DFT results

orthorhombic Br1 Co1 I1 in I212121; r²SCAN; largest atomic magnetic moment 2.43 μ_B; μ_0M_s 0.00 T; energy gain of the FM state over the most stable alternative spin configuration -43 meV per magnetic atom
monoclinic Cs1 S2 Sb1 in C2/c; DD-r2SCANH with spin-orbit coupling; calculated energy gap 3.26 eV
trigonal Ag1 Ge1 I1 O6 in P312; r²SCAN; volumetric mass density 5.78 g/cm3; energy above the convex hull of competing phases 50 meV per atom; cohesive energy Ec 3.52 eV/atom
monoclinic Au1 Br1 Se1 in P21/c; r2SCAN+D4; calculated energy gap 1.03 eV